Calculated properties

Q: What does PBEsol give for MoCo2 [Fd-3m]?
A: The net magnetization is 0.38 μB per atom.